Calculations on a C atom (in C2HO3Ru; bonded to O and Ru; one of 2 alike) of the adsorbed product of the step O-Ru(C5H5)(CO)2* + H2O → O-Ru(OH)(CO)2* + CpH (earlier: RuCpEt(CO)2 binds at O-H and loses Et as C2H6) on α-cristobalite SiO2(101) with 4.9 single silanols per nm² (coverage 0.61 per nm²) with HSE06 ΔSCF on r²SCAN+rVV10 geometries (remark: its lab check passed, but had no case like this; the product may have lower forms; less sure, as electrons probably drifted into a level that the hole pulls down) yield a C 1s core ionization energy (relative to the vacuum level of the surface with no adsorbate, calibrated using one experimental peak) of 294.64 eV.
Calculations on a C atom (bonded to 2 H, C and Si) of intact adsorbed Si(nPr)Cl3 on hydroxylated monoclinic HfO2(-111) surface (2.3 terminal OH/nm², 2.3 bridging OH/nm²) (adsorbate coverage of 0.76 per nm²) with PBEsol ΔSCF on r²SCAN+rVV10 geometries (remark: its lab check passed, but had no case like this; at best metastable, as a reacted form is lower) yield a C 1s core ionization energy (relative to the vacuum level of the surface with no adsorbate, calibrated using one experimental peak) of 289.40 eV.
With PBEsol ΔSCF on r²SCAN+rVV10 geometries, we obtain for a C atom (bonded to 4 C) of intact adsorbed tBuCOOH on clean Mo(110) surface (adsorbate coverage of 0.89 per nm²) (remark: its lab check passed, but had no case like this) a C 1s core-level binding energy relative to EF (calibrated against one experimental peak) of 285.50 eV.
With PBEsol ΔSCF on r²SCAN+rVV10 geometries, we obtain for a C atom (in C6H6N; bonded to H and 2 C, and to Ru of the surface; C-C 1.43 to 1.44 Å, C-surface Ru 2.17 Å; one of 3 alike) of the adsorbed product of the step aniline → NHPh* + H* (aniline dissociates at a bond to H) on clean Ru(0001) surface (adsorbate coverage of 0.99 per nm²) (remark: its lab check passed, but had no case like this; the product may have lower forms) a C 1s core-level binding energy relative to EF (calibrated against one experimental peak) of 284.28 eV.
Calculations on a C atom (in C11H21O2; bonded to 3 H and C; one of 6 alike) of reacted 2,2,6,6-tetramethyl-3,5-heptanedione (enol) (turned into C11H21O2 (with H from the slab, on Si)) on H-terminated Si(100)-(2×1) (one H per dimer atom) (adsorbate coverage of 0.42 per nm²) with PBEsol ΔSCF on r²SCAN+rVV10 geometries (remark: its lab check passed, but had no case like this; other products may be lower) yield a C 1s core ionization energy (relative to the vacuum level of the surface with no adsorbate, calibrated using one experimental peak) of 289.42 eV.
Calculations on a C atom (in CH3; bonded to 3 H, and to Al of the surface) of reacted SiMe3F (split into C2H6FSi (on Al and O) and CH3 (on Al)) on bare α-Al2O3(0001) (coverage 0.73 per nm²) with HSE06 ΔSCF on r²SCAN+rVV10 geometries (remark: its lab check passed, but had no case like this; other products may be lower) yield a C 1s core ionization energy (relative to the vacuum level of the surface with no adsorbate, calibrated using one experimental peak) of 288.24 eV.